Computed values

At the GGA-PBEsol level, Zn<sub>2</sub>Pt<sub>3</sub>Ta (P4/mmm, #123) (constrained to the VPt<sub>3</sub>Zn<sub>2</sub> lattice) shows a lowest zone-center optical phonon frequency (negative if imaginary) of 67.02 cm-1. According to PET-OMat-S (machine-learned potential), ZnScCd<sub>2</sub> (F-43m, #216) has a lowest zone-center optical phonon frequency (negative if imaginary) of 108.8 cm-1. According to PET-OMAD-S (machine-learned potential), ordered BeSn<sub>0.5</sub>Ge<sub>0.5</sub>BiAs (C2, #5) has a lowest zone-center optical phonon frequency (negative if imaginary) of 54.59 cm-1. According to SevenNet-l3i5 (machine-learned potential), AgAuPdLa (R3m, #160) has a lowest zone-center optical phonon frequency (negative if imaginary) of 45.07 cm-1. According to PET-OMat-S (machine-learned potential), Pb<sub>6</sub>SSe<sub>5</sub> (C2/m, #12) (under biaxial strain of +1% in the (100) plane, other dimensions fixed) has a lowest zone-center optical phonon frequency (negative if imaginary) of -29.14 cm-1. According to GGA-PBEsol, D022 VPt3 (I4/mmm) has a lowest zone-center optical phonon frequency (negative if imaginary) of 116.3 cm-1. According to GGA-PBEsol, Cu<sub>2</sub>MgGeTe<sub>4</sub> (I-42m, #121) (+4.5% equibiaxial strain in (001)) has a lowest zone-center optical phonon frequency (negative if imaginary) of 43.14 cm-1. According to GGA-PBEsol, ZrTaCN (P6<sub>3</sub>mc, #186) has a lowest zone-center optical phonon frequency (negative if imaginary) of 76.84 cm-1, a phonon-induced electrical resistivity parallel to the basal plane at 300 K of 21.49 μΩ-cm, a c-axis resistivity due to electron-phonon scattering at 300 K of 62.44 μΩ-cm, a dimensionless electron–phonon coupling λ<sub>el</sub>-ph of 0.460 and an electronic mean free path ℓ at 300 K of 7.464 nm. At the GGA-PBEsol level, SrRaSe<sub>2</sub> (R-3m, #166) shows a lowest zone-center optical phonon frequency (negative if imaginary) of 71.72 cm-1, a mean clamped-ion dielectric constant of 5.434, a n<sub>∞</sub> (orientational average) of 2.331 and a n<sub>e</sub> − n<sub>o</sub> of 0.018. At the r²SCAN level, MoVNb<sub>2</sub> (Fm-3m, #225) shows a lowest zone-center optical phonon frequency (negative if imaginary) of 207.8 cm-1. According to r²SCAN, AgYSr<sub>2</sub>S<sub>4</sub> (P2/m, #10) (constrained to the Sr<sub>2</sub>YAgSe<sub>4</sub> lattice) has a lowest zone-center optical phonon frequency (negative if imaginary) of -44.24 cm-1, a mean clamped-ion dielectric constant of 5.137 and a n<sub>∞</sub> (orientational average) of 2.267. According to GGA-PBEsol, PdPtTe<sub>4</sub> (P-3m1, #164) has a lowest zone-center optical phonon frequency (negative if imaginary) of 41.33 cm-1, a phonon-induced electrical resistivity parallel to the basal plane at 300 K of 17.59 μΩ-cm, a c-axis resistivity due to electron-phonon scattering at 300 K of 21.50 μΩ-cm, a dimensionless electron–phonon coupling λ<sub>el</sub>-ph of 0.456 and an electronic mean free path ℓ at 300 K of 8.216 nm. At the r²SCAN level, lead(IV) oxide (I4/m, #87) (-4.5% axial strain along [110] at fixed cross-section) shows a lowest zone-center optical phonon frequency (negative if imaginary) of 43.11 cm-1. According to r²SCAN, ordered Sn<sub>0.5</sub>Si<sub>0.5</sub>O<sub>2</sub> (Pmn2<sub>1</sub>, #31) has a lowest zone-center optical phonon frequency (negative if imaginary) of 129.2 cm-1, a directionally averaged lattice thermal conductivity κ<sub>L</sub> at 300 K of 15.85 W m⁻¹ K⁻¹ and an isotopically pure lattice thermal conductivity κ<sub>pure</sub> at 300 K, averaged over x, y and z of 16.23 W m⁻¹ K⁻¹. At the GGA-PBEsol level, Al<sub>4</sub>N<sub>3</sub>P (Pm, #6) (-1.5% equibiaxial strain in (001)) shows a lowest zone-center optical phonon frequency (negative if imaginary) of 146.0 cm-1. According to GGA-PBEsol, gamma-nickel(II) orthosilicate (under biaxial strain of +3% in the (111) plane, other dimensions fixed) has a lowest zone-center optical phonon frequency (negative if imaginary) of 141.5 cm-1. At the GGA-PBEsol level, SnRbS<sub>2</sub>F (P2<sub>1</sub>/m, #11) shows a lowest zone-center optical phonon frequency (negative if imaginary) of 29.48 cm-1. At the HISS level, IrCaN (P4<sub>2</sub>/mmc, #131) (remark: doubtful: it relaxed to a cell whose proportions differ from the given one's by over 8%) shows a lowest zone-center optical phonon frequency (negative if imaginary) of 66.28 cm-1. At the GGA-PBEsol level, Zn<sub>2</sub>CdSSe<sub>2</sub> (I-4m2, #119) (constrained to the MgZn<sub>2</sub>SSe<sub>2</sub> lattice) shows a lowest zone-center optical phonon frequency (negative if imaginary) of 43.09 cm-1. At the HSEsol level, CuRhIn<sub>4</sub> (I422, #97) shows a lowest zone-center optical phonon frequency (negative if imaginary) of 83.72 cm-1. At the GGA-PBEsol level, Zn<sub>2</sub>MgO<sub>3</sub> (I-4m2, #119) (P = 8 GPa) shows a lowest zone-center optical phonon frequency (negative if imaginary) of 112.6 cm-1, a directionally averaged lattice thermal conductivity κ<sub>L</sub> at 300 K of 29.66 W m⁻¹ K⁻¹, a basal-plane (⊥ c) lattice thermal conductivity at T = 300 K of 33.02 W m⁻¹ K⁻¹ and an isotopically pure lattice thermal conductivity κ<sub>pure</sub> at 300 K, averaged over x, y and z of 32.14 W m⁻¹ K⁻¹. According to GGA-PBEsol, AuCu2Al (Pmmm) has a lowest zone-center optical phonon frequency (negative if imaginary) of 123.8 cm-1. According to GGA-PBEsol, Cu<sub>3</sub>O (P-31m, #162) has a lowest zone-center optical phonon frequency (negative if imaginary) of 105.2 cm-1. At the HSE level, ordered PbS<sub>0.2</sub>Se<sub>0.6</sub>Te<sub>0.2</sub> (I4mm, #107) (-2.25% axial strain along [001] at fixed cross-section) shows a lowest zone-center optical phonon frequency (negative if imaginary) of -63.29 cm-1.